[HSE06] rutile GeO2 (P42/mnm), Fe on Ge's site, charge +1, spin 3/2, about D2h symmetry, nucleus: Ge with 6 O at 1.86 to 1.90 Å, 2.89 Å from the atom with the most spin, mean of 2 alike (remark: the isotropic part lacks core polarization): ⁷³Ge Fermi contact hyperfine interaction = -4.36 MHz, anisotropic ⁷³Ge hyperfine coupling constant b (A∥ = a + 2b) = -0.31 MHz
[PBEsol on HSE06 geometries] zincblende Si0.5Ge0.5, Ta_Si, an ordered alloy, charge -1, spin 1, about Td symmetry, nucleus: Ge with 3 Si at 2.39 Å and 1 Ta at 2.52 Å, 2.52 Å from the atom with the most spin, mean of 4 alike (remark: the isotropic part lacks core polarization): ⁷³Ge Fermi contact hyperfine interaction = 10.3 MHz, anisotropic ⁷³Ge hyperfine coupling constant b (A∥ = a + 2b) = 0.28 MHz
[r2SCAN on HSE06 geometries] diamond-cubic germanium (Fd-3m), C_Ge–V_Ge pair, at the measured lattice, charge -1, spin 1/2, about Cs symmetry, nucleus: Ge with 4 Ge at 2.44 to 2.48 Å, 3.55 Å from the atom with the most spin (remark: sensitive to the k-mesh; the isotropic part lacks core polarization): ⁷³Ge Fermi contact hyperfine interaction = -13.7 MHz, anisotropic ⁷³Ge hyperfine coupling constant b (A∥ = a + 2b) = -2.70 MHz
[PBEsol on HSE06 geometries] alpha-Al2O3 (R-3c), Ca on Al's site next to Ge on Al's site, charge +1, spin 1/2, about C1 symmetry, nucleus: Ge with 6 O at 1.88 to 1.92 Å, part of the defect, 5.3 Å from the atom with the most spin (remark: the isotropic part lacks core polarization): ⁷³Ge Fermi contact hyperfine interaction = 0.33 MHz, anisotropic ⁷³Ge hyperfine coupling constant b (A∥ = a + 2b) = -0.02 MHz